Computed values

crystal  case  theory  remark  result
one extra H2O molecule (intact or dissociated into two OH groups) in amorphous In-Ga-Zn-O (In:Ga:Zn = 1:3:6)  at a site beside a void where it rests at charge 0 as two hydroxyls, with O bonded to Zn at 1.93 Å, Zn at 1.93 Å, and O bonded to Ga at 1.86 Å, Zn at 1.92 Å, Fermi level at the conduction band minimum, against water vapour  DD-PBE0  a learned potential made the glass; not checked against measurements, and a related check on crystals missed; without dispersion; one site in one model; includes a lasting rearrangement of the glass  formation energy of the defect in the 0 charge state -1.72 eV
bare rutile TiO2(110)  ordered monolayer of the phosphonic acid C12H27O3P (R-PO(OH)2 → RPO3H* + H*, R = dodecyl, H* on a surface anion), 2.61 molecules per nm², 1 per cell  rev-vdW-DF2  not checked against measurements; sensitive to the slab's thickness  reaction energy per molecule relative to the uncoated surface and gas-phase molecules (negative = favorable) -3.48 eV; grafting energy per unit area from the vapour onto the ungrafted surface (negative = favourable) -9.1 eV/nm²